Crystal; System; Functional; Calculated band gap [eV]
InAs; (110)-oriented film, about 9 Å thick; LDA; 0.66